Calculated properties

1. HfZr3O8 (space group P-4m2): PBE volume 11 Å³/atom